Calculated properties

crystal, space group, functional, result
intermetallic HfTi₆Sn₄, "P6₃/mmc, no. 194", r²SCAN, density 7.23 g/cm³; E_hull (compound itself excluded from the hull) 97 meV per atom; E_coh per atom 4.63 eV per atom; N(E_F) 0.53 per eV per atom
magnesium beryllium telluride (MgBe₂Te₃), "Cc, no. 9", r2SCAN+rVV10, density 4.56 g/cm³; E_hull (compound itself excluded from the hull) 44 meV per atom; E_coh per atom 3.44 eV per atom
BaAg2O4, I41/a, r2SCAN+U, density 6.55 g/cm³; E_hull (compound itself excluded from the hull) -90 meV per atom
BaGd2NiO5, Immm, r2SCAN+U+rVV10, density 7.81 g/cm³; E_hull (compound itself excluded from the hull) -5 meV per atom